First-principles data

DFT (PBEsol) predicts that Li5NI2 (space group Immm) has a bulk modulus of 25 GPa.
PET-OMat-S (machine-learned potential) gives cubic intermetallic NbCuCo4 (space group F-43m, cubic) a bulk modulus of 184 GPa.
DFT (PBEsol) predicts that InGa2AlSb3As (space group P1) has a bulk modulus of 53 GPa.
PET-MAD-S 1.6 (machine-learned potential) predicts that cubic NaRa2O6I (space group Fm-3m, cubic) has a bulk modulus of 72 GPa.
HSE06+D3(BJ) predicts that orthorhombic indium aluminum sulfide InAlS3 (space group Cmc21, orthorhombic) has a bulk modulus of 47 GPa.
MACE-MPA-0 (machine-learned potential) gives trigonal Mg3Cd3Se2Te4 (space group P3m1, trigonal) a bulk modulus of 36 GPa.
DFT (PBEsol) predicts that tetragonal zirconium molybdenum silicide Zr5MoSi4 (space group P4/m, tetragonal) has a bulk modulus of 157 GPa.
SevenNet-l3i5 (machine-learned potential) gives tetragonal intermetallic MnSnAl (space group P42/mmc, tetragonal) a bulk modulus of 78 GPa.
DFT (PBEsol) gives tetragonal Ga4Ge2TeSe (space group I-4, tetragonal) a bulk modulus of 54 GPa.
DFT (PBEsol) gives orthorhombic niobium tungsten titanium carbide NbW2TiC4 (space group Cmm2, orthorhombic) a bulk modulus of 318 GPa.
DFT (PBEsol) gives cubic intermetallic IrAgCuAl (space group F-43m, cubic) a bulk modulus of 187 GPa.
PET-OMAD-S+D3(BJ) (machine-learned potential) predicts that triclinic PCl3 (phosphorus trichloride) (space group P-1, triclinic) has a bulk modulus of 8 GPa.
PET-MAD-S 1.6 (machine-learned potential) gives V2Ru3Ir3 (space group P-6m2) a bulk modulus of 255 GPa.
SevenNet-0+D3(BJ) (machine-learned potential) predicts that monoclinic rubidium silver thallium iodide Rb2AgTlI4 (space group P2/m, monoclinic) has a bulk modulus of 12 GPa.
DFT (PBEsol) gives orthorhombic Zr2Ti2CoIrSi4 (space group C222, orthorhombic) a bulk modulus of 169 GPa.
DFT (PBEsol) gives orthorhombic intermetallic WPd2 (space group Immm, orthorhombic) a bulk modulus of 272 GPa.
hybrid DFT (HSE06) gives tetragonal intermetallic ScRhAu2 (space group P4/mmm, tetragonal) a bulk modulus of 162 GPa.
hybrid DFT (HSE06) gives Zr6AlGa2N3 (space group C2/m) a bulk modulus of 152 GPa.
hybrid DFT (HSE06) predicts that cubic intermetallic RhCu7 (space group Fm-3m, cubic) has a bulk modulus of 145 GPa.
DFT (PBEsol) predicts that cubic intermetallic Ta2WNb (space group F-43m, cubic) has a bulk modulus of 230 GPa.
PET-OMat-S (machine-learned potential) predicts that hexagonal strontium zinc silver phosphide Sr2ZnAgP2 (space group P-6m2, hexagonal) has a bulk modulus of 53 GPa.
DFT (LDA) predicts that Ag4ICl3 (space group Pm-3m) has a bulk modulus of 65 GPa.
hybrid DFT (HSE06) predicts that trigonal chromium sulfide Cr6S (space group P-31m, trigonal) has a bulk modulus of 238 GPa.
DFT (PBEsol) gives cubic intermetallic MnPd7 (space group Fm-3m, cubic) (remark: not the ground state) a bulk modulus of 192 GPa.